{"formula": "P-decorated Σ9 (221)[1-10] symmetric tilt grain boundary in fcc Rh", "case": "interstitial, 1.15 solute atoms per nm²", "xc": "DFT-r2SCAN", "min. P-Rh interatomic distance, d_min [angstrom]": 2.20, "Bader charge on the phosphorus solute [e]": 0.18, "normal expansion relative to the clean grain boundary [angstrom]": 0.12}